amorphous InGaZnO4 of low density (4.75 g/cm³), O atom (bonded to 1 In, 1 Ga and 1 Zn at 1.82 to 2.05 Å), defect-free, quenched sample 3
functional: HSE06 on r2SCAN geometries
remark: such values missed their lab check; a learned potential made the glass
quadrupole coupling C_Q of ¹⁷O: 5.22 MHz

aqueous cleavage of the Si-Si bond of Si(SiH3)(CH3)(OH)-SiH3 (a cluster model of silicon with carbon) by water, direct reaction in pure water with 3 more waters included explicitly, no intermediate adduct
functional: LC-ωPBE-D3(BJ)/SMD//B3LYP-D4
remark: this method missed its lab check; in ωB97M-V/SMD it lies below a neighboring minimum, so is no barrier from that side
Gibbs energy of the second transition state relative to the separated reactants (2 H transfers, 25 °C): 89.6 kJ/mol